| Formula | System | Theory | Remark | Initial-state In 1s binding-energy shift (relative to its element's mean in the defect-free film) [eV] | Initial-state In 1s binding-energy shift (relative to the same atom without the defect) [eV] |
|---|---|---|---|---|---|
| amorphous In-Zn oxide (In:Zn = 1:1) | In atom (bonded to 5 O; 3.47 Å from the defect) at an O vacancy (charge +2; the missing O was bonded to 2 In and 2 Zn; nearest metals Zn at 2.3 Å, In at 2.5 Å, In at 2.7 Å, Zn at 3.1 Å and Zn at 3.2 Å) | r2SCAN meta-GGA | not checked against measurements; a learned potential made the glass; without the cell's charged background, about 0.2 eV higher per unit of positive charge; with the core hole its sign may differ | -0.03 | 0.14 |
| InGaZnO4 in the amorphous phase | In atom (bonded to 6 O; 2.31 Å from the defect) at an O vacancy (charge +2; the missing O was bonded to 1 In and 2 Ga; nearest metals Ga at 1.9 Å, Ga at 2.2 Å, In at 2.3 Å, Zn at 2.8 Å and Zn at 2.9 Å) | r2SCAN meta-GGA | not checked against measurements; a learned potential made the glass; without the cell's charged background, about 0.2 eV higher per unit of positive charge; with the core hole its sign may differ | 0.26 | 0.23 |
| amorphous indium gallium zinc oxide with an atomic ratio of In:Ga:Zn = 3:1:2 | In atom (bonded to 5 O and 1 H; to 6 O without the defect; 2.32 Å from the defect) at an O vacancy holding two H (charge +2; as one H on metal and a hydroxyl; the missing O was bonded to 4 In; nearest metals In at 2.0 Å, In at 2.2 Å, In at 2.3 Å, In at 2.5 Å and Ga at 3.5 Å) | r2SCAN meta-GGA | not checked against measurements; a learned potential made the glass; includes a lasting rearrangement of the glass; without the cell's charged background, about 0.2 eV higher per unit of positive charge; with the core hole its sign may differ | 0.70 | 0.37 |
| amorphous indium gallium zinc oxide with an atomic ratio of In:Ga:Zn = 1:1:2 | In atom (with a share of the trapped electrons; neighbours O at 2.13, 2.17 and 2.24 Å; nearest metal Zn at 2.61 Å; 1.51 Å from the defect) at an O vacancy (charge 0; the missing O was bonded to 1 In, 1 Ga and 2 Zn; nearest metals In at 1.5 Å, Zn at 2.2 Å, Zn at 2.3 Å, Ga at 2.7 Å and Zn at 3.5 Å) | r2SCAN meta-GGA | not checked against measurements; a learned potential made the glass; with the core hole its sign may differ | 0.34 | -0.12 |